DFT results

HSE06 ΔSCF on r2SCAN+rVV10 geometries gives a surface Zr atom (bonded to 7 O, and to O of the adsorbate; 1.9 Å below the adsorbate-free surface's top heavy atom) beside reacted H2O2 (split into HO2 (on Zr) and H (on O)) on hydroxylated monoclinic ZrO₂(-111) surface (4.5 bridging OH/nm²) (adsorbate coverage of 0.75 per nm²) (remark: its lab check passed, but had no case like this; its calibration, in a metal, may not carry over; other products may be lower; less sure for a transition metal in a compound) a core-level Zr 3d5/2 binding energy (from the vacuum level of the adsorbate-free surface, calibrated to one measured line) of 186.36 eV.